Computed values

Formula, Symmetry, Case, Method, Remark, Result
diffusion of the pair of substitutional Co and a vacancy on Si sites along the (114)[1-10] symmetric tilt grain boundary in C11b MoSi2, -, -, RPBE, "not checked against measurements; may be too low, as the bulk's cell is small", "migration barrier in the easiest direction minus the bulk's, plus the segregation energy -3.62 eV"
amorphous-phase ZnSnO₃, -, "reaction Sn-O + H2 → Sn-H + H-O of one molecule with one Sn-O bond, at one 1.96 Å bond picked for a low product, with the attacked Sn bonded to 5 O, and the leaving O to 1 Sn and 2 Zn at angles of 110° and 112° to the bond, in the product", r2SCAN+rVV10, a learned potential made the glass; other bonds change too; reducing the cations instead may be far more favourable; the attacked bond doesn't fully break, distance from the attacked Sn to the leaving O 2.08 Å; distance from the attacked Sn to the molecule's attacking H 1.80 Å; distance from the molecule's attacking H to the transferred H 3.25 Å; distance from the leaving O to the transferred H 0.99 Å
bare Cu(110), -, "recoil ejection of Cu from the surface, kick 50° from the outward normal at a random open azimuth to the Cu atom, which has 7 Cu-Cu bonds to the surface and is outermost, 0.72 nm² cell at 0 K, one trajectory after a recoil of 10.89 eV", r2SCAN molecular dynamics, "may be off, as the trajectory didn't conserve energy well", gain in potential energy (at 13.96 fs) 0.60 eV; gain in potential energy (at 28.53 fs) 1.01 eV; gain in potential energy (at 43.4 fs) 1.50 eV; gain in potential energy (at 60.38 fs) 2.01 eV; gain in potential energy (at 79.55 fs) 2.53 eV; gain in potential energy (at 103.18 fs) 3.34 eV
the reaction SiH3CH3* → CH3* + SiH3* on Si-terminated Mo3Si(110) precovered with 3.7 N(CH3)2 per nm², -, 1.35 nm² cell, optB88-vdW//rev-vdW-DF2, "the same calculation in rev-vdW-DF2 missed its lab check on clean surfaces' barriers; the layer rearranges into a higher form than its reference, and a lower one may exist; the search may have missed a lower arrangement of the layer", "activation barrier from the adsorbed reactant 1.36 eV; reverse activation barrier from the separately adsorbed products 0.57 eV; energy of the transition state relative to the gas-phase reactant 0.28 eV; energy of the transition state less that on the clean surface, both relative to the gas 0.62 eV"
AlSb (aluminum antimonide), "F-43m, cubic", "primary knock-on aluminum atom, one 15.7 eV recoil event along [1 1 0.17] in a 144-atom cell at 0 K, 4-fold coordinated by Sb, launched 28° from the vector to a bonded neighbour, initial line of flight passing 0.5 Å from the Al atom 4.3 Å ahead", r2SCAN molecular dynamics, -, kinetic energy of the struck atom (at 404.86 fs) 0.06 eV; kinetic energy of the struck atom (at 609.39 fs) 0.63 eV; kinetic energy of the struck atom (at 914.48 fs) 0.06 eV; kinetic energy of the struck atom (at 1365.79 fs) 0.02 eV
gas-phase addition Mo((CH3)3CN)2Cl2 + H2O → Mo((CH3)3CNH)((CH3)3CN)(OH)Cl2, -, -, r2SCAN-D4//ωB97X-D3(BJ), not checked against measurements, reaction enthalpy at 298 K -51.8 kJ/mol
reaction 19 W(s) + W((CH3)3CN)2(N(CH3)2)2(g) → 4 W2N(s) + 12 WC(s) + 15 H2(g), -, -, rev-vdW-DF2, "this method missed its lab check, putting depositions too far uphill", electronic reaction energy -3.32 eV; reaction free energy with each gas at 1 bar (200 °C) -14.01 eV; reaction free energy with each gas at 1 bar (300 °C) -15.50 eV; reaction free energy with each gas at 1 bar (400 °C) -17.01 eV
amorphous indium-gallium oxide (1:2 In:Ga), -, "O atom (neighbours Ga at 1.85 Å (which has 4 O), Ga at 1.86 Å (4 O), Ga at 1.96 Å (5 O); 3.0 Å from the defect) at an O vacancy (charge +2; the missing O was bonded to 3 Ga; nearest metals Ga at 2.2 Å, Ga at 2.6 Å, Ga at 2.6 Å, Ga at 3.1 Å and Ga at 3.2 Å), 1 eV line broadening, absolute energy scale set by the measured peak of ZnO", r2SCAN with half a core hole, such values missed their lab check; a learned potential made the glass; includes a lasting rearrangement of the glass, onset of the O K-edge absorption (where the cross-section reaches 0.25 Mb) 532.73 eV; centroid of the O K-edge absorption (over 528 to 548 eV) 539.39 eV; peak energy of the O K-edge absorption (1st of 2 peaks) 536.4 eV; peak energy of the O K-edge absorption (2nd of 2 peaks) 547.0 eV
non-crystalline In–Ga–Zn oxide with [In]:[Ga]:[Zn] = 1:1:4, -, "Ga atom (with a share of the trapped electrons; neighbours O at 1.91, 1.93 and 1.95 Å; nearest metal Zn at 2.52 Å; 2.56 Å from the defect) at interstitial H (charge -1; as a hydroxyl; nearest metals Zn at 2.4 Å, Ga at 2.6 Å, Zn at 2.6 Å, Ga at 2.7 Å and Zn at 2.8 Å)", r2SCAN, "such values missed their lab check; a learned potential made the glass; the structure isn't a minimum in HSE06; it may ionize in a larger cell; metals trap two of the electrons, and in HSE06 such forms are almost never as stable as charge +1; includes a lasting rearrangement of the glass", quadrupole coupling C_Q of ⁷¹Ga -26.5 MHz; field-gradient asymmetry η 0.47
"AlH(CH₃)₂(ads) on (Al,Ir)-terminated IrAl(110) with F preadsorbed at 9.8 nm⁻²", -, surface cell area 1.02 nm², r2SCAN+rVV10//rev-vdW-DF2, "the same calculation in rev-vdW-DF2 missed its lab check on clean surfaces; the surface itself rearranges; the layer rearranges into a higher form than its reference, and a lower one may exist; an adsorbed state may be short-lived; it may split as it lands; the layer has a lower arrangement that the search missed; the search may have missed a lower arrangement of the layer; may include a further rebuilding of the surface", adsorption energy (negative if bound) -4.69 eV
monoclinic hafnium oxide, "P2₁/c, monoclinic", "N-Ti pair (NO–TiHf), charge 0, spin 1/2, on the O site with 3 Hf at a mean 2.08 Å, about C1 symmetry, nucleus: O with 3 Hf at 2.13 to 2.22 Å and 1 Ti at 2.29 Å, 2.89 Å from the atom with the most spin", r2SCAN on HSE06 geometries, this charge is never the stable one, quadrupole coupling eQVzz/h of ¹⁷O -1.32 MHz; net spin on the atom (in its Voronoi cell) 0.020 electrons
NH₃-promoted aqueous Ge-Ge hydrolysis in germanium modeled as the Ge(GeH₃)₂(OH)-GeH₃ cluster, -, "3 additional explicit H₂O, etchant at 1 mol L⁻¹, associative reaction path", ωB97M-V/SMD//B3LYP-D4, this method missed its lab check, electronic energy of the product complex relative to the separated reactants -33.0 kJ/mol
Sn-O bond-breaking reaction in wet etching of Sn silicate by aqueous HF (cluster model SnF₃-OSi(OH)₃), -, "3 extra explicit H2O, [etchant] = 1 M, incoming ligand coordinates to the metal first", r2SCAN-D4/SMD//B3LYP-D4, "this method missed its lab check; includes the metal's uptake of water; the metal may hold too few waters; forms with a further bridge, which can be much lower, were left out", Gibbs energy of the product complex relative to the separated reactants (25 °C) -133.9 kJ/mol
HfN (hafnium nitride), "Fm-3m, cubic", "vacancy-mediated migration of vanadium, on the Hf sublattice, in a pair with one Hf vacancy", optB86b-vdW on r2SCAN geometries, the same calculation in r2SCAN missed its lab check, activation energy of diffusion at a fixed vacancy concentration 3.65 eV
amorphous As2Se3, -, "one H2 molecule, at one cell's bottleneck, centred 1.98 Å from the nearest atom of the undisturbed glass, closest contact H to Se 2.56 Å, at the transition state", r2SCAN+rVV10, a learned potential made the glass, Bader charge of the molecule -0.03 e; bond length in the molecule 0.746 Å; largest displacement of an atom of the glass 0.67 Å; strain energy of the glass 0.22 eV
In₂O₃ with an amorphous structure, -, "In atom (bonded to 6 O; to 5 O without the defect; 3.65 Å from the defect) at an O vacancy with one H 3.8 Å away (charge -1; as H on metal; the missing O was bonded to 3 In; the metals nearest to the vacant site are In at 1.8 Å, In at 1.9 Å, In at 2.2 Å, In at 3.5 Å and In at 3.5 Å)", r2SCAN, "not checked against measurements; a learned potential made the glass; it may ionize in a larger cell; metals trap two of the electrons, and in HSE06 such forms are almost never as stable as charge +1; without the cell's charged background, about 0.2 eV higher per unit of positive charge; with the core hole its sign may differ", initial-state In 1s binding-energy shift (relative to its element's mean in the defect-free film) -0.01 eV; initial-state In 1s binding-energy shift (relative to the same atom without the defect) -0.04 eV
(101) surface of α-cristobalite SiO₂ with 4.9 Q³ silanols/nm², -, "band of the O-H stretch of OH bonded to Hf and Si (one mode per cell) at the reacting site after the step O-H* + Hf(OEt)4 → O-Hf(OEt)3* + EtOH, cell area 1.6 nm²", r2SCAN+rVV10, not checked against measurements; the product may have lower forms, "infrared intensity (per cell, field normal to the surface) 24 km/mol"
2H-molybdenum disulfide, "P6₃/mmc, hexagonal", "Mo-site Ti (TiMo), spin magnetic moments of 0 and 1 μB in charge states 0 and -1, respectively", HISS, such values missed their lab check, "relaxation energy (charge 0, from the geometry of charge -1) 0.03 eV; Huang Rhys factor (charge 0, from the geometry of charge -1) 1.0; effective phonon energy (charge 0, along the 0/-1 configuration coordinate) 27 meV; relaxation energy (charge -1, from the geometry of charge 0) 0.02 eV; Huang Rhys factor (charge -1, from the geometry of charge 0) 0.69; effective phonon energy (charge -1, along the 0/-1 configuration coordinate) 23 meV"
amorphous InGaZnO4 (cooled at 3 K/ps), -, "O atom (neighbours Ga at 1.93 Å (which has 5 O), Ga at 1.99 Å (5 O), In at 2.26 Å (6 O), In at 2.27 Å (6 O); 1.67 Å from the defect) at an O vacancy (charge +2; the missing O was bonded to 3 Ga; nearest metals Ga at 1.6 Å, Ga at 2.1 Å, Ga at 2.7 Å, Ga at 2.7 Å and In at 3.2 Å)", HSE06 ΔSCF on r2SCAN geometries, "not checked against measurements; a learned potential made the glass; includes a lasting rearrangement of the glass; without the cell's charged background, about 0.2 eV higher per unit of positive charge", core-level O 1s binding-energy shift (relative to its element's mean in the defect-free film) 0.04 eV
zinc blende ZnS, "F-43m, cubic", "migration of the Al interstitial, path: the lowest for long-range travel, charge +1", HSE06, not checked against measurements, migration barrier 0.71 eV
Cd(C₂H₃O₂)(H₂O)₆+ = Cd(C₂H₃O₂)(OH)(H₂O)₃ + 2 H₂O + H+ (aqueous), -, "ligand, in any protonation state: acetate", ωB97M-V/C-PCM//B3LYP-D4 with no outer waters and a literature proton hydration energy, the same calculation in ωB97M-V/SMD missed its lab check, pKa at 25 °C 8.1
gaseous Si(NMe2)2(OH), -, name: bis(dimethylamido)(hydroxo)silicon, binary-encounter-Bethe (BEB) theory on G0W0 levels//ωB97X-D3(BJ), this method missed its lab check, peak total electron-impact ionization cross section 22.7 Å²
cobalt occupying ruthenium sites at a Σ7 (321)/[-111] symmetrical tilt boundary in RuAl with the CsCl structure, -, solute coverage 3.0 atoms/nm², PBEsol + Landauer transport, the same calculation in r2SCAN missed its lab check on pure metals' clean boundaries; the functionals differ widely on the added resistance; what a magnetic solute adds depends strongly on the functional; the functionals differ on the solute's moment; may not be converged; its magnetic state is unsure, specific resistance of one spin channel alone (spin up) 1.72 fΩ m²; specific resistance of one spin channel alone (spin down) 1.72 fΩ m²
the aqueous half-reaction [GeF(OH)5]²⁻ + 2 H⁺ + 2 e⁻ ⇌ [GeOF(OH)]²⁻ + 3 H2O, -, -, ωB97M-V/SMD//B3LYP-D4 with 12 explicit outer waters, the method's mean absolute error on like measurements is 0.19 V, standard reduction potential vs SHE -0.42 V